r2SCAN+rVV10 with HSE06 band edges gives a vanadium substitutional on Zn in ordered Hg₀.₂₅Zn₀.₇₅Te (space group Pmn2₁, No. 31) (site 2a at 0 0.83 0.5) (remark: further charges may be stable) a full width at half maximum of the emission band at room temperature for electron capture at charge +1 of 0.26 eV. r2SCAN gives a dilute Si solute in LaRh2Ge2 (space group I4/mmm) (remark: it replaces Ge; with a chemical potential of -1.11 eV for the replaced atom) a solution energy referenced to the solute's elemental chemical potential of -1.55 eV. r2SCAN+rVV10 gives the HoNa₃Cl₆ (001) surface (space group P2₁/c, No. 14) (outermost layer NaCl, subsurface Cl) (remark: 4f levels left out) an ESS − EV (filled surface states) of 0.11 eV and an isotropic surface stress f (tensile positive) of -0.1 N/m. r2SCAN with HSE06 band edges gives As on Si's site in 3C-SiC (space group F-43m) (remark: further charges may be stable) an E_CBM - E(+/0) of 0.04 eV. Experimentally, SiC (4H, P63mc) has a defect level below the conduction band of 67 meV (for As, donor, hexagonal site, Hall effect). r2SCAN predicts that the SnCrAgS₄ (110) surface (space group Imma, No. 74) (outermost layer a half layer of Ag, subsurface S) has a magnetization integrated within the sphere around each topmost Cr atom of 2.67 Bohr magnetons. r2SCAN predicts that a random mixed crystal of Mn₀.₇₅Cr₀.₂₅B₄ (space group Pnnm, No. 58) has a mean absolute spin magnetic moment within Cr atomic spheres of 0.28 Bohr magnetons and a mean absolute spin magnetic moment within Mn atomic spheres of 0.66 Bohr magnetons. r2SCAN with HSE06 band edges gives a La vacancy (V_La) in MoLa₂O₆ (space group I4₁/acd, No. 142) an E(3+/2+) - E_VBM of 0.49 eV, an E_CBM - E(3+/2+) of 3.51 eV, an E(2+/+) - E_VBM of 1.18 eV, an E_CBM - E(2+/+) of 2.82 eV, an E(+/0) - E_VBM of 1.42 eV and an E_CBM - E(+/0) of 2.58 eV. r2SCAN+rVV10 with HSE06 band edges gives a C substitutional on Sb (C_Sb) in ordered Ga₀.₇₅Al₀.₂₅Sb (space group P4̄3m, No. 215) (in the growth that favours it most) a defect formation energy at the valence band maximum (q = 0) of 2.54 eV and a defect formation energy at the valence band maximum (q = -1) of 2.56 eV. PBE0 gives a pair made of a La substitutional on Zr and an Y substitutional on Zr (La_Zr–Y_Zr) in monoclinic zirconium dioxide (space group P2₁/c, No. 14) an E(0/2−) - E_VBM of 1.47 eV. PBE0 predicts that a pair made of a S substitutional on O and a Si vacancy (S_O–V_Si) in alpha-quartz silicon dioxide (remark: the host may rearrange around v_Si(-2)) has an Eb (S_O⁰ + V_Si²⁻ ⇌ (S_O–V_Si)²⁻, energy cost of separating the pair) of 4.42 eV. r2SCAN predicts that the Al₅Fe₆Nb (100) surface (space group Immm, No. 71) (outermost layer Al5Fe6Nb, subsurface Al5Fe6Nb) has a γ_surf of 2.0 J m⁻². r2SCAN gives the Cu₂BaAs₂ (101) surface (space group I4/mmm, No. 139) (outermost layer As, subsurface Cu) a WF of 4.5 eV. r2SCAN predicts that the zinc aluminate spinel (110) surface (outermost layer a half layer of Al, subsurface O, from the bulk band edges) has an E_vac − E_CBM of 1.9 eV. HSE06 gives Bi4Te5S (space group Cm) a calculated monolayer band gap of 1.48 eV. r2SCAN gives a neutral Cu vacancy (V_Cu) in CaCu5-type Cu₅Sr (site 2c at 1/3 2/3 0, Cu-rich) a formation energy E_f of 0.7 eV. HSE06 predicts that interstitial Lu (Luᵢ) in GaLu₅S₉ (space group P1̄, No. 2) (remark: further charges may be stable) has an E(+/0) - E_VBM of 2.71 eV and an E_CBM - E(+/0) of 0.05 eV.